compound & space group & case & functional & result \\
\hline
orthorhombic AgAsS(010) surface & Pnma, No. 62 & outermost layer half a plane of AgAsS, subsurface AgAsS, from the bulk band edges & r2SCAN & electron affinity χ 4.59 eV \\
tetragonal LaCuOSe & P4/nmm, No. 129 & - & r2SCAN & energy above the convex hull 0.0 meV atom⁻¹; crystal binding energy relative to isolated atoms 5.52 eV atom⁻¹; mass per unit volume 6.81 g/cm³ \\